Calculated properties

[PBE0-D3(BJ)/SMD//B3LYP-D4] reaction in which OH⁻ cleaves the Ti–N bond of TiF₃-NHTi(OH)₃, a model fragment of an oxidised titanium nitride surface, in an aqueous medium, reactants plus 3 explicit H2O, etchant conc. 1 M, hydrolysis route (remark: this method missed its lab check; no saddle was found, so a constrained structure stands in for it; includes the metal's uptake of water; the metal may hold too few waters; forms with a further bridge, which can be much lower, were left out): Gibbs energy of activation Δ‡G from separated reactants (titanium–nitrogen bond cleavage, T = 25 °C) = -102.1 kJ mol⁻¹
[ωB97M-V/SMD//B3LYP-D4] aqueous cleavage of the Ga-O bond of Ga(OH)2(H2O)-OSn(OH)3 (a cluster model of an oxide of In, Ga, Zn or Sn, such as IGZO or ITO) by acid hydrolysis with H3O⁺, reactants plus 3 explicit H2O, etchant conc. 1 M, hydrolysis route (remark: this method missed its lab check; includes the metal's uptake of water; the metal may hold too few waters; forms with a further bridge, which can be much lower, were left out): ΔG(TS) relative to separated reactants (Ga–O bond breaking, H transfer, 25 °C) = -32.9 kJ mol⁻¹, G(product complex) − G(separated reactants) at 25 °C = -55.6 kJ mol⁻¹
[r2SCAN-D4/SMD//B3LYP-D4] aqueous-phase Si–Cl bond breaking induced by the OH⁻ ion in Si(SiH₃)₃–Cl (model cluster for halogen-etched silicon), 1 explicit waters beyond the reactants, c(etchant) = 1 mol/L, direct, no adduct (remark: this method missed its lab check; no saddle was found, so a constrained structure stands in for it; with so few waters the separated reactants lie too high, so the etchant seems too reactive): G(TS) − G(separated reactants) at 25 °C for forming Si-O, breaking Si-Cl and transferring H = 28.7 kJ mol⁻¹
[r2SCAN-D4/SMD//B3LYP-D4] the aqueous cleavage of the In-O bond of In(OH)2(H2O)-OZn(OH)(H2O)2 (a cluster model of an oxide of In, Ga, Zn or Sn, such as IGZO or ITO) by water, 3 further explicit waters, in pure water, hydrolysis (remark: this method missed its lab check; includes the metal's uptake of water; the metal may hold too few waters; forms with a further bridge, which can be much lower, were left out): Gibbs energy of activation Δ‡G from separated reactants (indium–oxygen bond cleavage, T = 25 °C) = 4.1 kJ mol⁻¹, G(product complex) − G(separated reactants) at 25 °C = -15.4 kJ mol⁻¹